First-principles data

- Tl4C3 (space group R-3m): PET-MAD-S 1.6 (machine-learned potential) volume per atom 19.5 Å³/atom